| Compound | Space group | Case | Theory | Remark | Result |
|---|---|---|---|---|---|
| AgCuInGaTe4 | I-4 | (001) surface, ending in half a plane of CuIn over 2 Te, from the bulk band edges | hybrid DFT (HSE06) | - | ionisation energy 5.03 eV |
| Ba2AgSb | Fm-3m, #225 | substitutional Se impurity at the Sb site (Se_Sb) | r²SCAN+rVV10 with HSE06 band edges | - | (0/1+) CTL above the VBM 0.47 eV; (0/1+) CTL below the CBM 0.00 eV |
| InTe | Fm-3m, #225 | neutral missing In atom (V_In), In-rich regime | r²SCAN+rVV10 | - | defect formation energy 0.23 eV |
| Cu2CdSnTe2S2 | Fmm2 | Er on Cd's site | r²SCAN+rVV10 with HSE06 band edges | 4f levels left out | (0/1+) CTL above the VBM 0.55 eV; (0/1+) CTL below the CBM 0.01 eV |
| YAB (YAl3(BO3)4) | R32 | Al on Y's site, in the growth that favours it most | r²SCAN with HSE06 band edges | - | formation energy for EF in the middle of the band gap 1.99 eV |
| YCo2B2 (001) surface | I4/mmm, #139 | terminated by a half layer of Y over B | DFT (r2SCAN) | - | Δz of surface Y (positive away from the slab center) -0.31 Å |
| monoclinic ZrO2 | - | Cu diffusing interstitially, q = +1 | RPA+ on r²SCAN's orbitals | this method missed its lab check | barrier height for (1 0 0) in-plane migration 1.87 eV |
| beta-Er2Si2O7 (110) surface | - | terminated by 2 O over Er | DFT (r2SCAN) | 4f levels left out | calculated surface electronic gap 4.76 eV |
| pyrite-type PtAs2 | - | substitutional S impurity at the As site (S_As) | hybrid DFT (HSE06) | further charges may be stable | (0/1+) CTL above the VBM 0.61 eV; (0/1+) CTL below the CBM 0.00 eV |
| Rb2Cu2TiS4 (001) surface | P42/mcm, #132 | terminated by a half layer of Rb over 2 S, from the bulk band edges | hybrid DFT (HSE06) | The ionisation energy lies outside the usual range, so it may be wrong | ionisation energy 2.28 eV |
| ordered Ba0.5Sr0.5AgTeF | P4mm, #99 | H in an interstitial position (H_i), in the growth environment that most promotes this defect | r²SCAN with HSE06 band edges | - | formation energy at the VBM for charge state +1 1.19 eV; formation energy at the VBM for charge state -1 3.47 eV |
| orthorhombic YF3 | - | B diffusing interstitially, q = -1, unpaired electrons: 2 | DFT (r2SCAN) | In HSE06 the form with 0 unpaired electrons is 0.13 eV lower, and its own barrier is 1.29 eV | migration energy for two-dimensional diffusion in the (1 0 0) plane 1.22 eV; upper limit of the migration energy for three-dimensional diffusion 1.43 eV |
| InSb2S4Cl | C2/m, #12 | substitutional N impurity at the S site (N_S), most favourable growth environment for this defect, position 4i, (x, y, z) = (0.4, 0, 0.98) | r²SCAN+rVV10 with HSE06 band edges | - | formation energy for EF in the middle of the band gap 2.11 eV |
| SrMnF6 (11-20) surface | R-3m, #166 | terminated by 2 F over SrMnF2 | r²SCAN+U | - | surface energy σ 0.27 J/m2 |
| bridgmanite (MgSiO3) | - | substitutional Cl impurity at the O site (Cl_O), 4c site at fractional coordinates (0.47, 0.25, 0.6), growth optimized for forming this defect | r²SCAN with HSE06 band edges | - | formation energy at the VBM for charge state +1 0.09 eV |
| Ca5Ge3O11 | P-1, #2 | substitutional N impurity at the O site (N_O), crystallographic site 2i, (x, y, z) = (0.37, 0.34, 0.42) | r²SCAN with HSE06 band edges | - | zero-phonon line energy E_ZPL for capture of an electron by the defect with charge 0 3.59 eV; relaxation energy for electron capture in charge state 0 1.36 eV; average phonon energy ⟨ħω⟩ for electron trapping at a defect of charge 0 58 meV; lower-bound Huang-Rhys factor for capture of an electron by the defect with charge 0 23.4; classical NMP barrier (e⁻ capture, initial charge state 0) 0.92 eV; luminescence peak if a centre of charge 0 captures an electron radiatively 2.24 eV |
| FeNb3Se8S2 | Pm, #6 | - | r²SCAN+rVV10 | - | vertical distance between the top and bottom atoms of a layer 7.58 Å; d_interlayer (bulk) 8.20 Å; shortest distance between atoms in adjacent layers 3.20 Å |
| 21R-SiC | - | native Si interstitial (Si_i), in the growth environment that most promotes this defect | r²SCAN with HSE06 band edges | further charges may be stable | formation energy for EF in the middle of the band gap 7.65 eV |
| Rb2Li14Pb3O14 | Immm | Li vacancy, site 16o at 0.23 0.34 0.13, in the growth that favours it most | r²SCAN with HSE06 band edges | further charges may be stable | formation energy at the VBM for charge state +1 1.62 eV; formation energy at the VBM for charge state 0 1.41 eV; formation energy at the VBM for charge state -1 2.78 eV |
| Ba2BiInS5 | Cmc21, #36 | neutral missing In atom (V_In), In-rich regime | r²SCAN+rVV10 | - | defect formation energy 4.24 eV |
| SrCa8As6 | R-3, #148 | native Ca interstitial (Ca_i) | DD-RSH-CAM | further charges may be stable | (1+/2+) CTL above the VBM 2.09 eV; (1+/2+) CTL below the CBM 0.24 eV; (0/1+) CTL above the VBM 2.27 eV; (0/1+) CTL below the CBM 0.06 eV |
| Na3AlP2 | Ibam | (010) surface, ending in Na over P | DFT (r2SCAN) | - | Δz of surface Na (positive away from the slab center) -0.16 Å |
| Sr4AlNbO8 | P21/c | Nb vacancy | r²SCAN with HSE06 band edges | further charges may be stable | unpaired-electron count n_unp at a net charge of +3 2; unpaired-electron count n_unp at a net charge of +2 1; unpaired-electron count n_unp at a net charge of +1 0.00; unpaired-electron count n_unp at a net charge of 0 1; unpaired-electron count n_unp at a net charge of -1 0.00; unpaired-electron count n_unp at a net charge of -5 0.00 |
| CuGa2AsTe2 | I-4m2, #119 | substitutional Mg impurity at the Ga site (Mg_Ga), in the growth environment that most promotes this defect | r²SCAN+rVV10 with HSE06 band edges | - | formation energy for EF in the middle of the band gap 0.35 eV |